{"formula": "Ti5In", "sg": "Cmmm", "case": "(010) surface, 12.5 Å film", "xc": "PBEsol", "electron work function [eV]": 4.11}
{"formula": "Be2KBO3F2", "sg": "R32", "case": "Rb-on-K substitution, substituted fraction x = 1/4", "xc": "PET-MAD-S 1.6 (machine-learned potential)", "substitution energy E_sub [eV]": 0.01}
{"formula": "NbRhO4", "sg": "P2/c", "case": "(001) surface plane, 12.8 Å thick film", "xc": "HISS", "ionisation energy [eV]": 7.60}
{"formula": "CaYAgCu", "sg": "F-43m", "case": "neutral Ag-on-Ca antisite, 32-atom cell", "xc": "HSE12", "D(E) averaged from about 0.4 eV below to about 0.4 eV above EF [states/eV per atom]": 0.580}